First-principles data

compound, symmetry, system, method, remark, result
HfTa3Rh4, Cm, +0.8% biaxial strain in the (001) plane, DFT (r2SCAN), -, DOS near EF (about ±0.2 eV) 0.770 states/eV per atom
tetragonal PtNb₂Hf, P4₂/mmc, -, MS1, -, DOS near EF (about ±0.2 eV) 0.671 states/eV per atom
BaPtZnIn, R3m, -, vdW-DF3-opt2, -, DOS near EF (about ±0.2 eV) 0.506 states/eV per atom; mean Fermi velocity ⟨vF⟩ 4.745 10⁵ m/s
NiCuAl2, I-4m2, -, DFT (PBEsol), -, DOS near EF (about ±0.2 eV) 0.315 states/eV per atom; mean Fermi velocity ⟨vF⟩ 6.910 10⁵ m/s; Hill shear modulus 54.25 GPa; Young's modulus (Voigt–Reuss–Hill average) 145.2 GPa; C11 189.0 GPa; C12 165.0 GPa
trigonal TiTa₃N₂, P3m1, -, DFT (r2SCAN), -, DOS near EF (about ±0.2 eV) 0.410 states/eV per atom; Drude plasma energy ħω_p averaged over directions 5.229 eV; in-plane Drude plasma frequency 4.635 eV; c-axis Drude plasma frequency 6.251 eV; (ρλ)_avg over directions 11.54 10⁻¹⁶ Ω m²; (ρλ)_ab 14.19 10⁻¹⁶ Ω m²
TaNbP2, Pmm2, -1.5% biaxial strain in the (010) plane, DFT (PBEsol), -, DOS near EF (about ±0.2 eV) 0.109 states/eV per atom; energy difference ΔE with respect to the unstrained lattice 7.372 meV atom⁻¹; ⟨σ∥⟩ (tension positive) -5.163 GPa
hexagonal VHfCS, P6̄m2, -, HISS, -, DOS near EF (about ±0.2 eV) 0.284 states/eV per atom
cubic AuCu₃N, Pm3̄m, -, r²SCAN+SOC, -, DOS near EF (about ±0.2 eV) 0.434 states/eV per atom
hexagonal CuHfGe, P6̄m2, in the HfCuSn lattice, hybrid DFT (HSE06), -, DOS near EF (about ±0.2 eV) 0.356 states/eV per atom
HfTaW, Imma, -, HISS+SOC, -, DOS near EF (about ±0.2 eV) 0.972 states/eV per atom
tetragonal Al₄AuCu₃, P4/mmm, -, DFT (PBEsol), -, DOS near EF (about ±0.2 eV) 0.309 states/eV per atom
cubic InNiPdCd, F4̄3m, -, LAK, -, DOS near EF (about ±0.2 eV) 0.486 states/eV per atom; mean Fermi velocity ⟨vF⟩ 7.635 10⁵ m/s
WTiRh6, P-6m2, -, HSE12, -, DOS near EF (about ±0.2 eV) 0.458 states/eV per atom
CaCuF6, R-3, +0.8% biaxial strain in the (0001) plane, DFT (r2SCAN), "doubtful: the average over energy may be far from the value at the Fermi level itself, and can even change the other way", DOS near EF (about ±0.2 eV) 0.654 states/eV per atom
Mo2InC, R3m, -, optB88-vdW, -, DOS near EF (about ±0.2 eV) 0.590 states/eV per atom; mean Fermi velocity ⟨vF⟩ 4.361 10⁵ m/s
AlYPd2, P4/mmm, on the lattice of MgYPd2, TM, -, DOS near EF (about ±0.2 eV) 0.494 states/eV per atom; mean Fermi velocity ⟨vF⟩ 6.248 10⁵ m/s
trigonal In₂Cu₃Mg, P3̄m1, -, DFT (LDA), -, DOS near EF (about ±0.2 eV) 0.279 states/eV per atom
cubic LaMg₂Ca, Fm3̄m, -, DFT (PBEsol), -, DOS near EF (about ±0.2 eV) 0.967 states/eV per atom; mean Fermi velocity ⟨vF⟩ 3.375 10⁵ m/s; Hill shear modulus 19.69 GPa; Young's modulus (Voigt–Reuss–Hill average) 49.05 GPa; C11 45.24 GPa; C12 25.58 GPa
Ba2N2F, C2/c, +1% biaxial strain in the (001) plane, hybrid DFT (HSE06), "doubtful: a missing or small moment may come from starting with too little spin, or none", DOS near EF (about ±0.2 eV) 0.144 states/eV per atom
cubic Ag₄CdCa, F4̄3m, -, r²SCAN-L, -, DOS near EF (about ±0.2 eV) 0.479 states/eV per atom
SrAg4Sb2, R-3m, -, DFT (PBEsol), -, DOS near EF (about ±0.2 eV) 0.173 states/eV per atom
monoclinic W₂VCN₂, C2, pressurized to 5 GPa, DFT (LDA), -, DOS near EF (about ±0.2 eV) 0.346 states/eV per atom
tetragonal YSi₂, -, (110) plane strained biaxially by +3%, hybrid DFT (HSE06), -, DOS near EF (about ±0.2 eV) 0.253 states/eV per atom; energy difference ΔE with respect to the unstrained lattice 19.47 meV atom⁻¹; ⟨σ∥⟩ (tension positive) 5.188 GPa
Mg5PdAl, P4/mmm, -, HISS, -, DOS near EF (about ±0.2 eV) 0.283 states/eV per atom; Hill shear modulus 33.24 GPa; Young's modulus (Voigt–Reuss–Hill average) 82.44 GPa; C11 100.0 GPa; C12 18.51 GPa; C13 40.11 GPa